Compound; Symmetry; Case; Method; Result
tetragonal calcium titanate; I4/mcm, tetragonal; +0.75% shear strain between [100] and [001]; DFT (PBEsol); "strain energy Es 0.223 meV atom⁻¹; σ_shear 0.832 GPa"
SiSn; I-4; +1.6% biaxial strain in the (001) plane; SevenNet-l3i5 (machine-learned potential); "strain energy Es 3.349 meV atom⁻¹; mean in-plane stress (negative in compression) 1.210 GPa"